Calculated properties

At the DFT-r2SCAN level, Na2Ga2Te3 [C2/m] shows a total magnetic moment per atom of 0.00 μB per atom.

At the DFT-r2SCAN level, double perovskite RuTmSr₂O₆ (remark: 4f moments left out) shows a total magnetic moment per atom of 0.00 μB per atom.